DFT results

Hf₂NbIn [P4/mmm, #123]
functional: r2SCAN meta-GGA
wavelength of the dip in reflectivity: 520 nm
reflectance at the dip minimum: 45 %